AlNbCN (C2/m), on the lattice of VNbCN | r2SCAN | mean NN distance: 2.099 Å | average distance from the Al site to its 6 nearest neighbors: 2.139 Å
Cs2Rb2Mg4Sb3As (I4mm) | MVS | hole conductivity effective mass (directional harmonic mean): 0.615 mₑ
ordered Cs0.5Na0.5Br (P4/nmm), -1.5% biaxial strain in the (001) plane | HSE06 | a: 5.376 Å | c: 10.68 Å | crystal density: 3.397 g/cm^3 | mean NN distance: 3.011 Å | shortest Na–X distance (X in the first shell): 2.796 Å | longest Na bond length in the first coordination shell: 2.852 Å
Rb2I3BrF2 (I4mm), on the lattice of Cs2I3BrF2 | WC | calculated band-gap energy: 1.2 eV